DFT results

r²SCAN+rVV10 predicts that a single Pt adatom on Al(100) (remark: the adatom is partly embedded, or the surface buckles under it) has a minimum adatom–Al distance in the ground-state adsorption geometry of 2.37 Å, an adatom z coordinate at its ground-state site, with the clean surface's topmost atom at z = 0 of -0.10 Å and an absolute Hirshfeld spin moment of the adatom at its most stable site of 0.00 Bohr magnetons.